According to LAK, a neutral Si-on-Ge antisite in SnGeSi6 (P-42m) (32-atom cell) has a theoretical largest gap near EF of 0.729 eV and a theoretical E_gap (HOMO-LUMO) of 0.729 eV.